Simulation summary

With PBEsol+SOC, we obtain for Au$_{3}$Mg$_{4}$ in I4/mmm (under biaxial strain of +1.2% in the (110) plane) a density of states within about 0.2 eV of the Fermi level of 0.329 states/eV per atom. With r2SCAN, we obtain for CoPtPd2Si5 in P3m1 (+1.5% uniaxial strain along [0001]) a density of states within about 0.2 eV of the Fermi level of 0.341 states/eV per atom, an energy relative to the unstrained cell of 1.264 meV/atom and a uniaxial stress, positive in tension of 1.722 GPa. With PET-OMat-S (machine-learned potential), we obtain for In5Sb3As2 in C2 an elastic Debye temperature of 202.0 K. Calculations on Ti$_{6}$RuCu in I4/mmm with WC (remark: doubtful: the average over energy may be far from the value at the Fermi level itself, and can even change the other way) yield a density of states within about 0.2 eV of the Fermi level of 1.016 states/eV per atom. With HSE06, we obtain for Cd3HgS4 in R3m a computed smallest direct gap of 1.485 eV. With GW (G₀W₀@r2SCAN), we obtain for Mg2ZnSe2Te in I-4m2 a computed smallest direct gap of 3.273 eV. With MS0, we obtain for Sc$_{3}$Co$_{2}$Al$_{4}$ in P$\bar{6}$ (collinear AFM, moments changing sign from one (0001) plane to the next) a net magnetic moment of 0.07 μB per atom. With HSE06, we obtain for Mg2HfZrRh2Ga2 in P-4m2 a density of states within about 0.2 eV of the Fermi level of 0.390 states/eV per atom. Calculations on CoNi$_{2}$Cd in P4/mmm with PBEsol yield a density of states within about 0.2 eV of the Fermi level of 0.963 states/eV per atom, a mean Fermi velocity of 2.764 10⁵ m/s, a spin polarisation near the Fermi level of -63.60 %, a shear modulus (Hill average) of 68.09 GPa, a Young's modulus (Hill average) of 180.1 GPa and an elastic constant C11 of 263.6 GPa. Calculations on K$_{2}$NaGeOF$_{5}$ in I4mm with GW (G₀W₀@r2SCAN) yield a computed band gap of 7.29 eV. With PBEsol, we obtain for Ti$_{2}$WMoCo$_{8}$ in P3m1 an elastic constant C13 of 153.2 GPa, an elastic constant C33 of 419.4 GPa, an elastic constant C44 of 87.59 GPa, a largest spin moment on one atom of 0.791 μB, a Poisson's ratio (Hill average) of 0.300 and a longitudinal speed of sound in a polycrystal of 6.274 km/s. Calculations on V$_{10}$Ru in C2/m (under biaxial strain of +2% in the (001) plane) with HSE06 yield a volume of 13.1 Å³ per atom.